Q: What does r2SCAN ΔSCF on r2SCAN+rVV10 geometries give for an O atom (in C4H11O3Si; bonded to C and Si; accepting an H bond from O) of the adsorbed product of the step O-Si(OEt)3* + H2O → O-Si(OH)(OEt)2* + EtOH (earlier: Si(OEt)4 binds at O-H and loses OEt as EtOH) on amorphous SiO2 with 4.1 OH per nm² (coverage 0.69 per nm²) (remark: not checked against measurements; one small patch, and a learned potential made the glass; the surface is metastable, as it has a lower form; the product may have lower forms)?
A: The core-level O 1s binding-energy shift (relative to O bonded to C and Si in gaseous Si(OEt)4) is 0.53 eV, the initial-state part of the O 1s shift (relative to O bonded to C and Si in gaseous Si(OEt)4) is 1.12 eV and the final-state (screening) part of the O 1s shift (relative to O bonded to C and Si in gaseous Si(OEt)4) is -0.59 eV.

Task: estimate the r2SCAN ΔSCF result for an O atom (neighbours Ga at 1.85 Å (which has 4 O), Zn at 1.98 Å (4 O), Zn at 2.00 Å (4 O), Zn at 2.29 Å (4 O); 2.15 Å from the defect) at an O vacancy (charge +2; the missing O was bonded to 1 Ga and 2 Zn; nearest metals Zn at 1.9 Å, Zn at 2.0 Å, Ga at 2.2 Å, Zn at 3.3 Å and Ga at 3.5 Å) in amorphous InGaZnO4 with a low mass density of 5.24 g cm⁻³ (remark: not checked against measurements; a learned potential made the glass; without the cell's charged background, about 0.2 eV higher per unit of positive charge).
Answer: core-level O 1s binding-energy shift (relative to its element's mean in the defect-free film) 0.80 eV